First-principles data

Formula; Functional; Remark; Reaction energy (each species adsorbed separately) [eV]
Mo(321) surface reaction step Al(CH3)3(s) + MoCl5(s) → Al(CH3)3Cl(s) + MoCl4(s), with (s) denoting an adsorbed surface species; optB88-vdW//rev-vdW-DF2; this method puts whole depositions too far uphill; 0.09
the reaction HCHO* → HCO* + H* on Ru(0001); r2SCAN+rVV10//rev-vdW-DF2; not checked against measurements; -0.50